{"formula": "an adlayer of C2H5 on Al-terminated Ni2Al3(10-11)", "case": "1.21 nm² cell", "xc": "r²SCAN+rVV10//rev-vdW-DF2", "remark": "not checked against measurements", "adlayer formation energy per adsorbate at 0.8/nm², with gaseous CH₄ and H₂ as reference states [eV]": 0.55, "adlayer formation energy per adsorbate at 2.5/nm², with gaseous CH₄ and H₂ as reference states [eV]": 0.62, "adlayer formation energy per adsorbate at 3.3/nm², with gaseous CH₄ and H₂ as reference states [eV]": 0.63, "adlayer formation energy per adsorbate at 4.1/nm², with gaseous CH₄ and H₂ as reference states [eV]": 0.65, "adlayer formation energy per adsorbate at 5.0/nm², with gaseous CH₄ and H₂ as reference states [eV]": 0.75, "adlayer formation energy per adsorbate at 5.8/nm², with gaseous CH₄ and H₂ as reference states [eV]": 0.86}
{"formula": "an adlayer of atomic C on Ir(100)", "case": "1.19 nm² cell", "xc": "r²SCAN+rVV10//rev-vdW-DF2", "adlayer formation energy per adsorbate at 0.8/nm², with gaseous CH₄ and H₂ as reference states [eV]": 0.93, "adlayer formation energy per adsorbate at 3.4/nm², with gaseous CH₄ and H₂ as reference states [eV]": 0.92, "adlayer formation energy per adsorbate at 5.0/nm², with gaseous CH₄ and H₂ as reference states [eV]": 1.01, "adlayer formation energy per adsorbate at 6.7/nm², with gaseous CH₄ and H₂ as reference states [eV]": 1.06}
{"formula": "atomic silicon adlayer on the θ-CuAl₂(101) surface with Al/Cu termination", "case": "A = 1.41 nm²", "xc": "r²SCAN+rVV10//rev-vdW-DF2", "remark": "not checked against measurements; the surface itself rearranges", "adlayer formation energy per adsorbate at 12.8/nm², with gaseous SiH₄ and H₂ as reference states [eV]": 0.00, "adlayer formation energy per adsorbate at 14.9/nm², with gaseous SiH₄ and H₂ as reference states [eV]": 0.01}
{"formula": "adlayer of acac on Al-terminated NiAl(100)", "case": "1.0 nm² cell, acac: acetylacetonate", "xc": "rev-vdW-DF2", "remark": "not checked against measurements", "integral formation energy per adsorbate at 1.0 nm⁻² coverage, vs. CH₄(g), H₂O(g) and H₂(g) [eV]": 1.75, "integral formation energy per adsorbate at 2.0 nm⁻² coverage, vs. CH₄(g), H₂O(g) and H₂(g) [eV]": 1.83, "integral formation energy per adsorbate at 3.0 nm⁻² coverage, vs. CH₄(g), H₂O(g) and H₂(g) [eV]": 2.01, "integral formation energy per adsorbate at 4.0 nm⁻² coverage, vs. CH₄(g), H₂O(g) and H₂(g) [eV]": 2.81}
{"formula": "atomic nitrogen overlayer on the rhodium (100) surface", "case": "A = 1.16 nm²", "xc": "rev-vdW-DF2", "remark": "the surface itself rearranges", "average formation energy per adsorbate at a coverage of 8.6 nm⁻², relative to gas-phase N₂ [eV]": -0.25, "average formation energy per adsorbate at a coverage of 10.3 nm⁻², relative to gas-phase N₂ [eV]": -0.01, "average formation energy per adsorbate at a coverage of 12.0 nm⁻², relative to gas-phase N₂ [eV]": 0.18, "average formation energy per adsorbate at a coverage of 13.8 nm⁻², relative to gas-phase N₂ [eV]": 0.30}
{"formula": "adlayer of CH₃CH(CH₂)CH₃ on Al/Cu-terminated η2-CuAl(001) (axes b < c < a)", "case": "A = 1.23 nm²", "xc": "RPBE//rev-vdW-DF2", "remark": "not checked against measurements", "adlayer formation energy per adsorbate at 0.8/nm², with gaseous CH₄ and H₂ as reference states [eV]": 2.86, "adlayer formation energy per adsorbate at 1.6/nm², with gaseous CH₄ and H₂ as reference states [eV]": 2.90, "adlayer formation energy per adsorbate at 2.4/nm², with gaseous CH₄ and H₂ as reference states [eV]": 2.96, "adlayer formation energy per adsorbate at 3.2/nm², with gaseous CH₄ and H₂ as reference states [eV]": 3.01, "adlayer formation energy per adsorbate at 4.1/nm², with gaseous CH₄ and H₂ as reference states [eV]": 3.19, "adlayer formation energy per adsorbate at 4.9/nm², with gaseous CH₄ and H₂ as reference states [eV]": 3.64}